First-principles data

When a Cl atom (bonded to Si, and to W of the surface; one of 4 alike) of intact adsorbed Si2Cl6 on pristine tungsten (110) substrate (θ = 0.88 nm⁻²) is calculated with r2SCAN on r2SCAN+rVV10 geometries (remark: at best metastable, as a reacted form is lower), the Cl Bader charge (ground state) is -0.76 e, the QTAIM charge of Cl in the presence of the core hole, including the hole's charge is -0.18 e, the increase in the adsorbate's Bader electron population with the core hole (an overestimate of the charge transfer) is 0.68 and the highest minus lowest initial-state Cl 2p3/2 core-level shift (CLS) among like atoms is 0.07 eV.

We ran r2SCAN on r2SCAN+rVV10 geometries on a Cl atom (bonded to B, and to Hf of the surface) of intact adsorbed BCl3 on fluorinated monoclinic HfO2(001) surface with 7.6 bridging F atoms per nm² (θ = 0.95 nm⁻²) (remark: one of several forms of this termination; the surface is metastable, as it has a lower form; partly dissociated, with a bond stretched by over 18%) and found that its Cl Bader charge (ground state) is -0.61 e, its QTAIM charge of Cl in the presence of the core hole, including the hole's charge is 0.07 e and its increase in the adsorbate's Bader electron population with the core hole (an overestimate of the charge transfer) is 0.20.